HSE06 predicts that Mn substituting for Sc in Sc<sub>2</sub>CdSe<sub>4</sub> in I4<sub>1</sub>/amd (1 in 8) has a computed widest gap in the density of states around E<sub>F</sub> of 0.629 eV, a computed E<sub>LUMO</sub> − E<sub>HOMO</sub> of 0.131 eV, a net μ<sub>spin</sub> per cell of 4 μ_B and a largest atomic spin magnetic moment of 4.276 μ_B. HSE06 predicts that Ba substituting for K in K<sub>2</sub>Pb<sub>2</sub>Ge<sub>2</sub>O<sub>7</sub> in P-3 (1 in 6) has a computed widest gap in the density of states around E<sub>F</sub> of 4.009 eV and a computed E<sub>LUMO</sub> − E<sub>HOMO</sub> of 0.000 eV.